Simulation summary

hydroxylated α-cristobalite SiO2(101) (single silanols, 4.9 OH/nm²), band of the antisymmetric C-H stretch of CH3 bonded to Mo (one mode per cell) at the reacting site after the step O-MoCl4* + AlMe3 → O-MoMeCl3* + AlMe2Cl (earlier: MoCl5 binds at O-H and loses Cl as HCl), supercell cross-section 1.6 nm² / DFT-PBEsol (remark: the product may have lower forms) / bond length averaged over the stretching bonds: 1.100 Å